{"compound": "an extra C atom in amorphous Ta4N", "system": "mean over cells, without zero-point energy", "method": "r2SCAN meta-GGA", "remark": "not checked against measurements; a cell of the glass isn't fully settled; the settled glass's own saddles weren't calculated, which makes the barrier unsure; a most stable site has a host atom moved to another place, and a lower one may have been missed; the glass itself settled at a site, which makes this unsure; for H in metallic glasses such barriers are mostly above the measured ones; a learned potential made the glass", "activation barrier for diffusion [eV]": 2.51}